Calculated properties

tetragonal AgCdAlTe3 (space group I-42d) / r2SCAN / volume per atom 32.2 Å3/atom